DFT results

crystal & system & method & remark & NQCC C_Q for Ga-71 [MHz] \\
\hline
low-density a-InGaZnO4 (ρ = 5.53 g/cm³) & Ga atom (bonded to 5 O; 2.62 Å from the defect) at interstitial H (charge -1; as H on metal; nearest metals Ga at 1.6 Å, Zn at 2.0 Å, Ga at 2.6 Å, Zn at 3.1 Å and In at 3.2 Å) & HSE06 on r2SCAN geometries & such values missed their lab check; a learned potential made the glass; usually not the lowest form at this charge & 20.3 \\